First-principles data

H at an interstitial site in amorphous In-Al-Zn oxide (In:Al:Zn = 3:1:2 at. ratio), structure 6, 154 atoms per cell / DD-PBE0 (remark: a learned potential made the glass; not checked against measurements) / transition level below conduction band (+1/-1, between each charge's most stable site, counting only the hydride at -1): -0.44 eV / transition level below conduction band (+1/-1, between each charge's most stable site): -0.09 eV
O interstitial in amorphous In-Ga-O (In:Ga = 1:5), site where it relaxes to a peroxide ion at charge 0, O bonded to Ga (1.87, 2.12 Å) and its partner O to Ga (1.89 Å) / HSE06 (relaxed in HSE06) (remark: a learned potential made the glass; not checked against measurements, and a related check on crystals missed; one site in one model; includes a lasting rearrangement of the glass) / transition level below conduction band (-1/-2): 1.89 eV / transition level above valence band (-1/-2): 1.43 eV
Cl on O's site in amorphous Ga-Zn oxide (Ga:Zn = 1:1), at an O site originally bonded to Ga at 1.83 Å, Ga at 1.84 Å, Zn at 1.98 Å / HSE06 (remark: a learned potential made the glass; not checked against measurements; one site in one model; one of its charges may have a lower form; the ion has left its site, so it's more like an interstitial near a neutral vacancy; includes a lasting rearrangement of the glass) / transition level below conduction band (+1/-1): 0.02 eV
an O vacancy in amorphous Sn-Zn oxide (Sn:Zn = 2:1), mean over sites / DD-PBE0 (remark: a learned potential made the glass; not checked against measurements; some of its traps are shallow in r2SCAN, and may ionise in a larger cell) / transition level below conduction band (+2/0): -0.09 eV / transition level below conduction band (+2/0, after any downhill hop at each charge): -0.27 eV / transition level below conduction band (+2/0, with both charges kept at one site): 0.20 eV
O_i in a-InGaZnO$_{4}$ (quench rate 3 K/ps), at a site where it rests at charge 0 as a peroxide ion, with O bonded to Zn at 2.08 Å, Ga at 2.20 Å, Zn at 2.21 Å, and O bonded to Ga at 1.93 Å, In at 2.20 Å / HISS (remark: a learned potential made the glass; not checked against measurements, and a related check on crystals missed; a single hole may be bound too weakly; one site in one model; includes a lasting rearrangement of the glass) / transition level below conduction band (-1/-2): 1.79 eV / transition level above valence band (-1/-2): 1.60 eV
N-doped amorphous Ga-Zn-O (one N_O, Ga:Zn = 1:2), site mean / DD-PBE0 (remark: a learned potential made the glass; not checked against measurements, and a related check on crystals missed) / transition level below conduction band (+1/-1): 1.77 eV / transition level above valence band (+1/-1): 2.21 eV
B-Nb2O5 (C2/c), W on Nb's site / DD-RSH-CAM (remark: spin-orbit coupling matters here, and is left out; less sure for a partly filled d or f shell; a lower state may be missing) / transition level below conduction band (+1/0): 0.79 eV / transition level below conduction band (0/-1): 0.30 eV
2H-MoS$_{2}$ (P6$_{3}$/mmc, #194), substitutional Br impurity at the S site / DD-RSH-CAM (remark: a charge may not be stable; this method missed its lab check) / transition level below conduction band (0/-1): 0.03 eV